Calculated properties

[r²SCAN] Ca2Ni3GaSi4 (space group P-4m2), Hf substituting for Ca, 1 in 8: energy of substitution = -0.23 eV
[HSE] Cd4HgSTe4(11-20) surface (space group R3m), thickness t = 9.0 Å: computed lowest direct bandgap = 1.929 eV
[GGA-PBEsol] cubic Mg2Ge(110) surface, thickness t = 13.5 Å: surface energy = 0.84 J m⁻²
[HSE] Zn2HfO4 (space group Pbam), Nb at the Hf position, substituted fraction x = 1/4: computed maximum gap around the Fermi energy = 2.273 eV, computed E_gap (HOMO-LUMO) = 1.819 eV, net μ_spin per cell = 1 μB, maximum local spin moment = 0.780 μB
[AM05] CaRh2Ge2 (space group P4/nmm), neutral vacancy on the Rh sublattice (5-fold site), 30-atom supercell, referenced to the pure elements (remark: doubtful: it includes the strain energy of another functional's geometry): energy of formation = 1.37 eV
[GGA-PBEsol] Pd5HgAs (space group P4/mmm), neutral interstitial Hg, 28-atom supercell, referenced to the pure elements: energy of formation = 1.52 eV
[r²SCAN] CdHg4Te5 (space group I-4), Br substituting for Te (next to 4 Hg), 6.67% Br: lattice parameter along the a axis = 10.41 Å, c-axis length = 6.607 Å, mean distance between the dopant and its 4 nearest neighbours = 3.082 Å, change in average atomic volume = 0.969 %
[SCAN+rVV10] RuPtNi2Al4 (space group P4mm): computed energy band gap = 0.00 eV
[HSE] Al5Sb3Se3 (space group Pmm2): computed energy band gap = 1.48 eV
[HSE] V3W5 (space group P4/mmm), (110) surface, 8.7 Å film (remark: doubtful: it includes the strain energy of another functional's geometry): surface energy = 3.44 J m⁻²
[GGA-PBEsol] MgAgZn (space group P-6m2): mean density of states in a window of roughly ±0.4 eV centred on E_F = 0.264 states/eV per atom
[BEEF-vdW] La2AgCu(100) surface (space group Pmn21), thickness t = 4.7 Å: computed energy band gap = 0.00 eV
[r²SCAN] Ca2H3Br (space group P-3m1): cell volume per atom = 15.1 A^3/atom
[r2SCAN+SOC] AuAg8(110) surface (space group I4/mmm), thickness t = 18.2 Å: mean density of states in a window of roughly ±0.2 eV centred on E_F = 0.252 states/eV per atom
[HSE] Ir2NiCu2Al5(010) surface (space group Amm2), thickness t = 6.3 Å: WF = 4.79 eV
[r2SCAN+rVV10] beta-GaS (space group P63/mmc): computed maximum gap around the Fermi energy = 1.910 eV, computed E_gap (HOMO-LUMO) = 1.910 eV; vs expt.: band gap 2.5 eV
[GGA-PBEsol] Ga3AlN2P2(11-20) surface (space group R3m), thickness t = 3.5 Å: surface energy = 0.49 J m⁻²
[r2SCAN+rVV10] SrCoAsO6(11-20) surface (space group P312), thickness t = 7.3 Å: maximum local spin moment = 1.174 μB
[AM05] VH4O2ICl (space group Cm) (remark: not the ground state): formation energy per atom = -1.00 eV atom⁻¹
[MACE-MPA-0 (machine-learned potential)] Y2Ir4RhB4 (space group Fmmm), neutral vacancy on the Y sublattice, 33-atom supercell, referenced to the pure elements: energy of formation = 3.35 eV
[GGA-PBEsol] MnAgAl2 (space group P4/mmm), (110) surface, 3.9 Å film: surface energy = 1.58 J m⁻²
[r²SCAN] Zr7C3N4 (space group Cm), Si at the C position (site 2 of 3), substituted fraction x = 1/9: lattice parameter along the a axis = 5.732 Å, unit-cell edge length b = 3.311 Å, c-axis length = 18.98 Å, mean distance between the dopant and its 6 nearest neighbours = 2.492 Å, change in average atomic volume = 2.334 %
[r²SCAN] CaMgCu (space group P31m), neutral interstitial Ca, 27-atom supercell, referenced to the pure elements (remark: doubtful: a label or description may not fit the structure that was computed): energy of formation = 2.32 eV
[PET-OMAD-S (machine-learned potential)] Ag5In4 (space group P-1), neutral Ag vacancy (next to 6 Ag and 6 In), 36-atom cell, In-rich (remark: doubtful): energy of formation = 0.40 eV
[GGA-PBEsol] PbTi2SnO6 (space group Amm2): lattice parameter along the a axis = 3.819 Å, unit-cell edge length b = 7.620 Å, c-axis length = 8.940 Å, density ρ = 6.609 g/cc, average nearest-neighbor distance ⟨d_NN⟩ = 1.970 Å, mean Ti–neighbor distance (5 nearest neighbors) = 1.926 Å
[vdW-DF3-opt2] Ta2NbWC2(11-20) surface (space group P3m1), thickness t = 7.7 Å (remark: doubtful: it includes the strain energy of another functional's geometry): surface energy = 3.69 J m⁻²
[DFT-LDA] V3W2Mo3 (space group Immm) (remark: doubtful: it includes the strain energy of another functional's geometry): formation energy per atom = -0.11 eV atom⁻¹
[r²SCAN] ZnCN2(10-10) surface (space group R-3m), thickness t = 9.3 Å: computed lowest direct bandgap = 1.397 eV
[rev-vdW-DF2] SnGeSe4 (space group P21/m), sheet, 1L: VBM depth below vacuum = 5.91 eV
[PBEsol+SOC] Sr2Ag6In (space group P-3m1) (remark: doubtful: it includes the strain energy of another functional's geometry): formation energy per atom = -0.21 eV atom⁻¹
[r2SCAN+rVV10] V2ReMoS8 (space group Pmm2): lattice parameter along the a axis = 3.143 Å, unit-cell edge length b = 12.16 Å, c-axis length = 5.462 Å
[r²SCAN] La4PdPtN4 (space group Cmmm): Debye temperature from elastic constants = 324.2 K